Simulation summary

Crystal	Space group	Functional	Net magnetic moment [μB per atom]
Cu₂HgBr₄	I-42m, tetragonal	r2SCAN+rVV10	0.00
Ag₄ZrSe₄	I-42m, tetragonal	r2SCAN	0.00
Ba₃PdIn₂	Pnma, orthorhombic	r2SCAN	0.00
TiRh₈	I4/mmm, tetragonal	r2SCAN	0.00
AuSn₂P	R-3m, rhombohedral	r2SCAN	0.00
Al₂Se₃	R-3c, rhombohedral	r2SCAN	0.00
half-Heusler LiZnP	-	r2SCAN	0.00
In₂V₂O₇	Fd-3m, cubic	r2SCAN+U	0.18
BaNi₃V₂O₈(OH)₂	R-3m, rhombohedral	r2SCAN+U	0.00
Sc₂MoO₄(TeO₃)₂	P2₁/c, monoclinic	r2SCAN	0.00
IrIn2	Fm-3m	r2SCAN	0.00
TiGeO₃	R-3, rhombohedral	r2SCAN+U+rVV10	0.00
Li₃Co₃Ti₆O₁₆	P2₁, monoclinic	r2SCAN	0.00
SrAlH₅	Pbcm, orthorhombic	r2SCAN	0.00
ScV₃O₉	C2/c, monoclinic	r2SCAN	0.00
Ti₅Si₂C₃ MAX phase	-	r2SCAN	0.00